| Crystal | Symmetry | Case | Method | Remark | Result |
|---|---|---|---|---|---|
| Y3Sc4AlN8 | P2 | neutral Sc vacancy (site 1 of 4), 32-atom cell | HSE06 | doubtful: the cells may be in different spin or electronic states, so their differences needn't come from the stated change | theoretical largest eigenvalue gap in the neighborhood of the Fermi level 1.360 eV; theoretical HOMO-LUMO gap 0.000 eV |
| Cl2CsTl | No. 160 | Cd_Tl center, 25% Cd-doped | PBEsol | - | theoretical largest eigenvalue gap in the neighborhood of the Fermi level 1.935 eV; theoretical HOMO-LUMO gap 0.507 eV |
| Al3Ti | No. 139 | Cd_Ti center (site 2 of 2), 12.5% Cd-doped | OFR2 | - | density of states within about 0.4 eV of the Fermi energy 0.357 states/eV per atom |
| O2Po | No. 225 | Bi_Po center, 1/16 substitution | PBEsol+D3(BJ) | doubtful: the moment doesn't fit the electron count, so bands are partly filled on this k-mesh | net spin magnetization integrated over the cell 0.558 Bohr magnetons; largest local spin magnetic moment μ_spin 0.098 Bohr magnetons |
| Ba2Ga3Si | No. 187 | neutral v_Ga center (site 1 of 3), supercell of 24 atoms | r²SCAN | - | density of states within about 0.4 eV of the Fermi energy 0.504 states/eV per atom |
| (001)-oriented Mo9Ta2 surface | No. 2 | 13.6-Å-thick slab | r²SCAN+SOC | doubtful: it includes the strain energy of another functional's geometry | surface energy γ 3.61 J m-2 |
| (110)-oriented GeInNi surface | No. 216 | 8.4-Å-thick slab | LDA | - | density of states within about 0.2 eV of the Fermi energy 0.623 states/eV per atom |
| Au4Cu5Zn | No. 12 | - | PBEsol | - | cell volume per atom 13.9 A^3/atom |
| (101)-oriented Ir2RuW3 surface | No. 123 | 8.0-Å-thick slab | r²SCAN | - | surface energy γ 3.38 J m-2 |
| 1T-PtS2 | P-3m1 | Co substituting for Pt, 16.7% Co | r²SCAN | doubtful | net spin magnetization integrated over the cell 0.188 Bohr magnetons; largest local spin magnetic moment μ_spin 0.018 Bohr magnetons |
| Ag2AuS2 | No. 139 | - | r²SCAN | - | length of lattice vector a 3.640 Å; cell parameter along the c axis 15.66 Å; D_calc 7.630 g/cm3; mean NN distance 2.417 Å; minimum nearest-neighbour distance 2.313 Å |
| PtCuZn3Sn2 | P63/mmc | Pb substituting for Sn, 1 in 12 | r²SCAN | - | length of lattice vector a 4.309 Å; cell parameter along the c axis 15.43 Å; mean dopant-site bond length (CN = 7) 2.865 Å; relative change in volume per atom 0.705 % |
| HgSe2Te | - | freestanding sheet | r²SCAN | - | ionization energy 5.68 eV |
| Ba2O9V3 | No. 4 | La_Ba center (10-fold site), 1/4 substitution | r²SCAN | doubtful | ΔE_sub -1.63 eV |
| InBi | P-6m2 | (11-20) surface, 8.6 Å film | optPBE-vdW | - | theoretical band gap Eg 0.00 eV |
| VCo6Ge | P4/mmm | - | r²SCAN | doubtful | density of states within about 0.4 eV of the Fermi energy 0.852 states/eV per atom; spin polarisation near the Fermi level -54.30 %; largest local spin magnetic moment μ_spin 1.746 Bohr magnetons |
| AlCo8Nb3 | No. 156 | neutral v_Nb center (next to 1 Al, 12 Co and 3 Nb), 36-atom supercell, referenced to the pure elements | PET-OMat-S (machine-learned potential) | - | formation energy 2.92 eV |
| BiLa2N | No. 129 | - | r²SCAN | - | cell volume per atom 27.8 A^3/atom |
| chalcopyrite CuGaS2 | - | Au_Ga center, 12.5% Au-doped | r²SCAN+D3(BJ) | doubtful | net spin magnetization integrated over the cell 0.348 Bohr magnetons; largest local spin magnetic moment μ_spin 0.028 Bohr magnetons |
| Cl6Cs2CuPd | No. 139 | - | optPBE-vdW | - | density of states within about 0.4 eV of the Fermi energy 0.299 states/eV per atom |
| (11-20)-oriented CN3Nb2Ta2 surface | No. 164 | 4.6-Å-thick slab | TASK | - | work function Φ 3.50 eV |
| CuKTe | - | film, in (11-20) orientation,, roughly 11 angstroms thick, using the ordered phase's crystallographic axes, outermost potassium atoms replaced by cesium | LDA | - | electron affinity (EA) 2.03 eV |
| (0001)-oriented Mo2Ti3 surface | No. 166 | 13.7-Å-thick slab | HSE06 | - | theoretical band gap Eg 0.00 eV |
| PoTi | No. 194 | Sn_Po center, 1/18 substitution | r²SCAN | doubtful: the cells may differ in a second way, such as a distortion that only some of them made, so their differences needn't come from the stated change | density of states within about 0.4 eV of the Fermi energy 1.026 states/eV per atom |